When interstitial Ta in monoclinic HfO2 in P21/c (charge -2, spin 1/2, about C1 symmetry, nucleus: O with 4 Hf at 2.16 to 2.25 Å, 3.06 Å from the atom with the most spin) is calculated with r²SCAN on HSE06 geometries (remark: this charge is never the stable one), the ¹⁷O NQCC is -0.65 MHz and the Voronoi spin population of the atom is 0.090 electrons.

We ran r²SCAN on HSE06 geometries on an oxygen interstitial adjacent to a zirconium dopant on a silicon site (O_i–Zr_Si) in quartz (SiO2) in P3_221 (charge +2, spin 1, about C1 symmetry, nucleus: O with 1 O at 1.22 Å, part of the defect and with the most spin) and found that its ¹⁷O NQCC is -8.79 MHz and its Voronoi spin population of the atom is 1.131 electrons.

We ran r²SCAN on HSE06 geometries on an aluminum dopant on a zirconium site (AlZr) in monoclinic ZrO2 in P2_1/c (charge 0, spin 1/2, about C1 symmetry, nucleus: O with 3 Zr at 2.05 to 2.20 Å, 2.77 Å from the atom with the most spin) (remark: a lower, rearranged state exists; the sign means little, as η is near 1) and found that its ¹⁷O NQCC is 0.99 MHz.

We ran HSE on Sb on Al's site in α-Al2O3 in R-3c (charge +1, spin 1/2, about C3 symmetry, nucleus: O with 4 Al at 1.84 to 2.00 Å, 4.2 Å from the atom with the most spin, mean of 3 alike) (remark: this charge is never the stable one; the sign means little, as η is near 1) and found that its ¹⁷O NQCC is 2.13 MHz and its ηQ is 0.93.

When a selenium dopant on an oxygen site (SeO) in ZnO (charge +1, spin 1/2, about C1 symmetry, nucleus: O with 4 Zn at 1.92 to 2.00 Å, 3.28 Å from the atom with the most spin) is calculated with HSE, the ¹⁷O NQCC is -1.18 MHz, the ηQ is 0.28, the Voronoi spin population of the atom is 0.037 electrons, the s-orbital spin population in the atom's PAW sphere is 0.001 electrons and the site-projected net spin of p character (PAW sphere) is 0.034 electrons.

When Cu on Si's site in Si2N2O in Cmc21 (charge -1, spin 1, about C1 symmetry, nucleus: O with 1 Si at 1.59 Å and 1 Cu at 1.82 Å, 1.82 Å from the atom with the most spin) is calculated with r²SCAN on HSE06 geometries, the ¹⁷O NQCC is -3.20 MHz and the Voronoi spin population of the atom is 0.135 electrons.

When W on In's site next to a vacancy of Ga in InGaZnO4 in P2/m (Ga and Zn ordered in rows, charge +2, spin 1, on the In site with 6 O at a mean 2.19 Å, about C1 symmetry, nucleus: O with 1 Ga at 1.88 Å and 1 Zn at 1.98 Å, 3.6 Å from the atom with the most spin) is calculated with r²SCAN on HSE06 geometries, the ¹⁷O NQCC is -11.5 MHz and the Voronoi spin population of the atom is 0.713 electrons.